Computed values

With HSE06, with r²SCAN's spin-orbit correction and a shift set by hand, we obtain for rhombohedral InSiSe3 (R-3) (wavelength: 470, thickness: 400, diameter: 20, bias: 0.8, gap: HSE06, bands: semilocal, shift: 0.32) (remark: with an input set by hand) a theoretical band gap in the photodiode of 1.99 eV.

With HSE06, with r²SCAN's spin-orbit correction, we obtain for monoclinic ordered Sb2Se1.5S1.5 (P2_1/m) a theoretical band gap in the photodiode of 1.48 eV.